formula & symmetry & system & theory & remark & result \\
\hline
Ta2Ti2GeSi & P4mm, No. 99 & +2.25% [110]/[001] shear strain & HISS+SOC & - & D(E) averaged from about 0.2 eV below to about 0.2 eV above EF 0.362 states/eV per atom; elastic strain energy 2.121 meV/atom; shear stress 2.020 GPa \\
GaAl2P2Sb & I-4m2, No. 119 & - & vdW-DF3-opt2 & - & electron band mass 0.34 m₀ \\
Hf2BTe & R-3m & - & HSE06 & - & ΔHf -0.82 eV per atom \\
InGaZnO4 & R3m, No. 160 & - & r2SCAN+D3(BJ) & without LO-TO splitting & highest optical phonon frequency at Γ 656 1/cm \\
MgCdZnS3 & R3m, No. 160 & - & LDA & - & ΔHf -0.99 eV per atom \\
LaAgZnGa2 & I-4m2, No. 119 & - & PBEsol+SOC & - & D(E) averaged from about 0.2 eV below to about 0.2 eV above EF 0.391 states/eV per atom \\
CaPtSiGe2 & I4mm, No. 107 & +2.4% biaxial strain in (110), no Poisson relaxation & HISS & - & calculated energy band gap 0.00 eV \\
BaTe3 & P-42_1m, No. 113 & - & r2SCAN & - & cell volume per atom 36.2 Å^3/atom \\
BaCaZn2Ge2 & P-3m1, No. 164 & constrained to the BaCaZn2Sn2 lattice & r2SCAN & without LO-TO splitting & highest optical phonon frequency at Γ 163 1/cm \\
Mo4S3SeTe4 & P3m1 & +0.8% biaxial strain in the (0001) plane & r2SCAN+rVV10 & - & cell volume per atom 22.1 Å^3/atom \\
Zn3S2Se & I-4m2, No. 119 & biaxial ε∥ = -1%, (100) plane & BLYP+D3(BJ) & - & elastic strain energy 1.887 meV/atom; average in-plane stress (tensile positive) -1.276 GPa \\
Cs2K3NaH4Br2 & Amm2, No. 38 & - & PBEsol & - & εs 5.8 \\
Ca2HfZr3Ir4 & C222 & - & PBEsol & - & D(E) averaged from about 0.4 eV below to about 0.4 eV above EF 0.637 states/eV per atom; Hill shear modulus 33.94 GPa; Young's modulus (Voigt–Reuss–Hill average) 93.59 GPa; highest Γ-point phonon frequency of the simulation cell 263.5 1/cm; enthalpy of mixing ΔH_mix from the I4/mmm end members CaHf2Ir2 and CaZr2Ir2 0.463 meV/atom; Hill-averaged Poisson ratio 0.379 \\
SrCaAu2Sb2 & Cm & - & HSE06 & - & D(E) averaged from about 0.4 eV below to about 0.4 eV above EF 0.184 states/eV per atom \\
Li2CaMgBr5Cl & P1, No. 1 & - & PET-MAD-S 1.6+D3(BJ) (machine-learned potential) & - & bulk modulus K 29 GPa \\
Cu2InGaSe2S2 & Fmm2, No. 42 & - & PBEsol & without LO-TO splitting & highest optical phonon frequency at Γ 324 1/cm \\
Ag3Sb & Pmmn, No. 59 & - & r2SCAN+D4 & - & D(E) averaged from about 0.4 eV below to about 0.4 eV above EF 0.200 states/eV per atom \\
Ca2AgPt3 & R-3m & - & PBEsol & - & bulk modulus K 128 GPa \\
Ba2SrSc & Pmmm, No. 47 & - & PBEsol & - & D(E) averaged from about 0.2 eV below to about 0.2 eV above EF 1.391 states/eV per atom; ⟨vF⟩ 2.287 10⁵ m/s; Hill shear modulus 10.07 GPa; Young's modulus (Voigt–Reuss–Hill average) 24.72 GPa; direction-averaged ωp 2.507 eV; direction-averaged resistivity scaling figure of merit (ρ0λ) 26.42 10⁻¹⁶ Ω m² \\
SnPbSi2CGe3 & Cm, No. 8 & - & LDA & doubtful: it includes the strain energy of another functional's geometry & enthalpy of mixing ΔH_mix from the Cm end members Sn2Si2CGe3 and Pb2Si2CGe3 14.79 meV/atom \\
NbAu2 & P6/mmm & - & MS-PBEl & - & D(E) averaged from about 0.2 eV below to about 0.2 eV above EF 0.301 states/eV per atom; ⟨vF⟩ 6.651 10⁵ m/s \\
Na2ThAs2 & P-3m1, No. 164 & +2.4% biaxial strain in (11-20), no Poisson relaxation & r2SCAN & without LO-TO splitting & highest optical phonon frequency at Γ 186 1/cm \\
SnS & Pnma & +2.4% uniaxial strain along [001] & CHGNet 0.3.0 (machine-learned potential) & doubtful: it relaxed to a cell whose proportions differ from the given one's by over 8% & elastic strain energy 0.379 meV/atom; uniaxial normal stress (compression negative) 0.219 GPa \\
Na2Pb2S3 & C2/m, No. 12 & - & mTASK & - & electron band mass 0.50 m₀ \\